Relaxed structures from a DFT study of the reaction CH3* → CH3(g) (desorption of a radical) at a surface As atom on otherwise clean AlAs(001)-c(4×4)β

They can include metastable forms and reference structures, such as a clean host or a free molecule. Learned potentials proposed many of the starting structures, and made any amorphous part.

A slab (Al24As38CH15), relaxed in r2SCAN+rVV10 with the first 28 atoms held:
78
Lattice="11.331 0 0 0 11.331 0 0 0 25" pbc="T T F"
H 0.594 0.594 6
H 6.259 0.594 6
H 2.239 2.239 6
H 7.904 2.239 6
H 5.072 5.072 6
H 10.737 5.072 6
H 0.594 6.259 6
H 6.259 6.259 6
H 2.239 7.904 6
H 7.904 7.904 6
H 5.072 10.737 6
H 10.737 10.737 6
As 1.416 1.416 6.994
As 7.082 1.416 6.994
As 4.249 4.249 6.994
As 9.915 4.249 6.994
As 1.416 7.082 6.994
As 7.082 7.082 6.994
As 4.249 9.915 6.994
As 9.915 9.915 6.994
Al 2.833 0 8.41
Al 8.498 0 8.41
Al 0 2.833 8.41
Al 5.665 2.833 8.41
Al 2.833 5.665 8.41
Al 8.498 5.665 8.41
Al 0 8.498 8.41
Al 5.665 8.498 8.41
As 9.905 1.428 9.823
As 4.237 1.479 9.826
As 1.479 4.237 9.826
As 7.109 4.218 9.83
As 4.218 7.109 9.83
As 9.908 7.126 9.828
As 1.428 9.905 9.823
As 7.126 9.908 9.828
Al 5.703 0.055 11.192
Al 5.627 5.627 11.21
Al 0.055 5.703 11.192
Al 0.027 0.027 11.25
Al 2.918 2.918 11.317
Al 8.56 2.864 11.262
Al 2.864 8.56 11.262
Al 8.596 8.596 11.279
As 7.091 7.091 12.502
As 1.465 1.465 12.61
As 10.059 4.228 12.593
As 4.228 10.059 12.593
As 7.13 1.434 12.677
As 1.434 7.13 12.677
As 4.297 4.297 12.849
As 9.979 9.979 12.79
Al 8.546 5.64 13.799
Al 5.64 8.546 13.799
Al 2.843 0.101 14.111
Al 0.101 2.843 14.111
Al 8.636 0.192 14.188
Al 5.664 2.691 14.196
Al 2.691 5.664 14.196
Al 0.192 8.636 14.188
As 9.855 7.03 15.315
As 7.03 9.855 15.315
As 7.361 4.207 15.385
As 4.207 7.36 15.385
As 4.178 1.436 15.684
As 10.201 1.393 15.656
As 1.436 4.178 15.684
As 1.393 10.201 15.656
As 6.312 6.312 16.324
As 9.136 3.297 16.822
As 10.85 5.239 16.794
As 8.098 8.098 16.756
As 3.297 9.137 16.822
As 5.239 10.85 16.794
H 5.067 5.068 18.114
C 5.838 5.837 18.165
H 6.722 5.454 18.672
H 5.458 6.721 18.673
